First-principles data

formula & symmetry & system & method & result \\
\hline
InGaSSe & P$\bar{6}$m2 & -1% uniaxial strain along [0001] & PBE+D3(BJ) & lowest zone-center optical phonon frequency (negative if imaginary) 20.50 1/cm \\
TaNb$_{2}$N$_{3}$ & Cm & -1.5% biaxial strain in the (001) plane & PET-OMAD-S (machine-learned potential) & strain energy E$_{s}$ 9.618 meV per atom; average in-plane stress (σ$_{xx}$ + σ$_{yy}$)/2 (tensile > 0) -9.881 GPa \\
K$_{2}$CuSbCl$_{6}$ & Fm$\bar{3}$m & - & rSCAN & calculated energy band gap 0.81 eV \\
ordered MoS$_{1.5}$Se$_{0.5}$ & - & sheet, -1% biaxial strain in its plane & HSE06@PBE & calculated lowest direct band-gap energy E$_{dir}$ 2.288 eV \\
tetragonal MoTiBa2O6 & P4/mmm, no. 123 & - & PET-MAD-S 1.6 (machine-learned potential) & bulk modulus B$_{0}$ 169 GPa \\
W$_{2}$TeS$_{6}$O$_{3}$ & Cmmm & - & DFT-PBE & N(E) within ~0.4 eV of E$_{F}$ 0.512 states/eV per atom \\
Cd$_{3}$HgSe$_{2}$Te$_{2}$ & P3m1 & - & SevenNet-l3i5+D3(BJ) (machine-learned potential) & lowest zone-center optical phonon frequency (negative if imaginary) 16.33 1/cm \\
ScYN$_{2}$ & P2/m & - & DFT-PBEsol & formation energy -1.93 eV atom⁻¹ \\
GaSe (gallium selenide) & - & sheet, +2.4% biaxial strain in its plane & DFT (r2SCAN) & conduction band minimum below the vacuum level 4.07 eV \\
LuTlPI & R3m & - & PBE+D3(BJ) & orientationally averaged effective hole mass (harmonic average) 0.456 m_e; shear modulus (VRH average) 15.05 GPa; VRH Young's modulus 37.61 GPa; elastic stiffness coefficient c$_{11}$ 68.77 GPa; elastic stiffness coefficient c$_{12}$ 16.89 GPa \\
CdZnW$_{2}$O$_{8}$ & P2 & +2% uniaxial strain along [010] & DFT-PBEsol & orientationally averaged effective hole mass (harmonic average) 1.056 m_e; strain energy E$_{s}$ 1.323 meV per atom; uniaxial stress (tension positive) 1.950 GPa \\
Hf2TiNbN4 & Pmmm & +1% biaxial strain in the (100) plane & PW91 & N(E) within ~0.2 eV of E$_{F}$ 0.399 states/eV per atom \\
K$_{5}$AgS$_{3}$ & P$\bar{6}$2m & - & DFT-PBEsol & formation energy -0.83 eV atom⁻¹ \\
Cs2SnF6 & P-3m1 & - & DFT-PBEsol & unit-cell edge length a 6.286 Å; c-axis lattice parameter 4.998 Å; calculated density 4.840 g cm⁻³; mean distance to the closest neighbouring atom 2.239 Å \\
SiO$_{2}$ (silica) & P6$_{2}$22 & +1.2% biaxial strain in the (10-10) plane & non-SCC DFTB (tight binding) & strain energy E$_{s}$ 2.527 meV per atom; average in-plane stress (σ$_{xx}$ + σ$_{yy}$)/2 (tensile > 0) 2.585 GPa \\
Hf$_{3}$Zr$_{3}$CN$_{5}$ & Cm & - & PET-MAD-S 1.6 (machine-learned potential) & shear modulus (VRH average) 162.1 GPa; VRH Young's modulus 396.5 GPa; Poisson's ratio (Voigt–Reuss–Hill average) 0.224; polycrystalline longitudinal sound velocity 6.638 km s⁻¹; transverse sound velocity v$_{t}$ of the polycrystalline aggregate 3.961 km s⁻¹; Debye temperature from elastic wave velocities 571.1 K \\